Simulation summary

| Compound | Symmetry | Theory | Remark | Result |
|---|---|---|---|---|
| AuICl<sub>2</sub> | No. 62 | r2SCAN+rVV10 | - | volume 29.8 Å³ per atom |
| Mo<sub>2</sub>W<sub>3</sub>V | No. 65 | r2SCAN | - | enthalpy of formation -0.06 eV atom⁻¹ |
| Ca3Ni2Cu2P4 | P-3m1 | r2SCAN | - | compression modulus 90 GPa |
| TiZrSbAs | No. 187 | r2SCAN | - | Fermi-level density of states g(E<sub>F</sub>) in the presence of SOC 0.36 per eV per atom |
| FrFe2Te3 | Cmcm | r2SCAN + SOC | - | magnetocrystalline anisotropy energy per unit volume 0.46 MJ/m³; MCA energy 0.29 meV per magnetic atom |
| Ti<sub>3</sub>Zr<sub>2</sub>ScN<sub>6</sub> | No. 12 | r2SCAN | - | volume-normalised absorption cross-section of a small spherical particle in water over 400–700 nm 46 μm²/μm³; volume-normalised absorption cross-section of a small spherical particle in water over 700–1350 nm 2.4 μm²/μm³ |
| AuMgRbTe<sub>2</sub> | No. 67 | r2SCAN+rVV10 | - | density of states effective mass for electrons 0.77 m₀; conduction band effective density of states N<sub>c</sub> at 300 K 1.7e+19 cm⁻³; energy separation between the two lowest conduction bands 0.23 eV; effective hole mass 1.1 m₀; hole density-of-states effective mass 1.7 m₀; effective density of states for holes at T = 300 K 5.6e+19 cm⁻³ |
| Ti<sub>2</sub>FeKO<sub>6</sub> | No. 15 | r2SCAN+U | - | K-site V<sub>zz</sub> 2.45 ×10²¹ V/m²; asymmetry parameter of the electric field gradient at K 0.24; magnitude of C<sub>Q</sub>(K) 3.57 MHz; highest NQR transition frequency for K 1.80 MHz; Fe-site V<sub>zz</sub> -2.50 ×10²¹ V/m²; asymmetry parameter of the electric field gradient at Fe 0.92 |
| LaRh4In | F-43m | r2SCAN | - | reflectance at 450 nm 59 %; reflectance at 550 nm 66 %; reflectance at 633 nm 64 %; reflectance at 650 nm 65 % |
| TaSnAlO<sub>6</sub> | No. 163 | r2SCAN shifted to the HSE06 gap | - | static refractive index n(0) 2.02; ion-clamped dielectric constant 4.07; RI at 589 nm 2.06; birefringence Δn at long wavelengths 0.074; optical birefringence at 589 nm 0.076; Abbe number 36 |
| Mg4PdCu | I422 | r2SCAN | - | Pd–Cu nearest-neighbor distance 2.69 Å; Mg–Pd nearest-neighbor distance 2.72 Å |
| YMgAlGe2 | P3m1 | r2SCAN | - | enthalpy of formation -0.58 eV atom⁻¹ |
| Na3TmSc2Se6 | C2/m | r2SCAN | 4f levels left out | hull distance 3 meV atom⁻¹; mass per unit volume 4.70 g/cm3 |
| Sn<sub>3</sub>La<sub>5</sub>N | No. 12 | HSE06 | - | computed SOC-corrected band gap 0.00 eV |
| Ir<sub>2</sub>ZrSc<sub>2</sub> | No. 164 | r2SCAN | - | average Bader charge of Sc 1.55 e; average Bader charge of Zr 1.60 e; average Bader charge of Ir -2.35 e |
| Na<sub>2</sub>VCO<sub>7</sub>P | No. 4 | HSE06 | - | computed smallest valence-to-conduction band separation at the same k-point 3.43 eV |